| Crystal | Theory | Remark | BDE at 0 K [eV] |
|---|---|---|---|
| gas-phase dissociation ZnMe(tBu) → Zn(tBu) + CH3 | r²SCAN-D4//ωB97X-D3(BJ) | not checked against measurements | 2.71 |